First-principles data

amorphous HfO2 surface with 6.7 OH per nm², after dissociative adsorption Ru(chd)(CO)3 → Ru(chd)(CO)2* + CO, H2 adsorbed, in-plane cell area 1.19 nm²; transition-state theory on optB88-vdW//r²SCAN+rVV10 (remark: not checked against measurements; one patch of a glass that a learned potential made); Arrhenius activation energy of molecular desorption (250 °C) 0.03 eV; log10 of the rate constant of molecular desorption in s⁻¹ (150 °C) 12.7; log10 of the rate constant of molecular desorption in s⁻¹ (250 °C) 12.8; log10 of the rate constant of molecular desorption in s⁻¹ (350 °C) 12.8; log10 of the rate constant of molecular desorption in s⁻¹ (450 °C) 12.8
a-SiO2 (4.1 OH/nm²), bis(N,N'-diisopropylacetamidinato)manganese adsorbed, in-plane cell area 1.45 nm²; transition-state theory on rev-vdW-DF2//r²SCAN+rVV10 (remark: not checked against measurements; one patch of a glass that a learned potential made; the slab has a lower form); Arrhenius activation energy of molecular desorption (250 °C) 1.52 eV; log10 of the rate constant of molecular desorption in s⁻¹ (150 °C) 3.5; log10 of the rate constant of molecular desorption in s⁻¹ (250 °C) 7.0; log10 of the rate constant of molecular desorption in s⁻¹ (350 °C) 9.3; log10 of the rate constant of molecular desorption in s⁻¹ (450 °C) 11.0
clean W(110) surface, tris(methylcyclopentadienyl)yttrium adsorbed on a full inhibitor layer of aniline (bound by aniline → C6H6N* + ½ H2; 2.7 per nm²), in-plane cell area 1.48 nm²; transition-state theory on r²SCAN+rVV10 (remark: not checked against measurements; with estimated vibrations); Arrhenius activation energy of molecular desorption (250 °C) 0.98 eV; log10 of the prefactor of molecular desorption in s⁻¹ (250 °C) 18.2; log10 of the rate constant of molecular desorption in s⁻¹ (150 °C) 6.5; log10 of the rate constant of molecular desorption in s⁻¹ (250 °C) 8.8; log10 of the rate constant of molecular desorption in s⁻¹ (350 °C) 10.3
bare Ru(10-10), MoCl5 adsorbed on a full inhibitor layer of (dimethylamino)trimethylsilane (bound by SiMe3(NMe2) → SiC5H14N* + ½ H2; 2.2 per nm²), 0.92 nm² cell; transition-state theory on rev-vdW-DF2//r²SCAN+rVV10 (remark: not checked against measurements; its electronic state is in doubt; r2SCAN+rVV10's magnetism here may be an artefact; with estimated vibrations); Arrhenius activation energy of molecular desorption (400 °C) 5.08 eV; log10 of the rate constant of molecular desorption in s⁻¹ (250 °C) -29.9; log10 of the rate constant of molecular desorption in s⁻¹ (400 °C) -18.9; log10 of the rate constant of molecular desorption in s⁻¹ (550 °C) -12.0
TiN(100) (clean surface), tricarbonyl(trimethylenemethane)ruthenium adsorbed on a full inhibitor layer of iodoethane (bound by EtI → C2H5* + I*; 1.7 per nm²), in-plane cell area 1.78 nm²; transition-state theory on optB88-vdW//r²SCAN+rVV10 (remark: not checked against measurements; its electronic state is in doubt; with estimated vibrations); Arrhenius activation energy of molecular desorption (250 °C) 1.36 eV; log10 of the rate constant of molecular desorption in s⁻¹ (150 °C) 3.1; log10 of the rate constant of molecular desorption in s⁻¹ (250 °C) 6.2; log10 of the rate constant of molecular desorption in s⁻¹ (350 °C) 8.3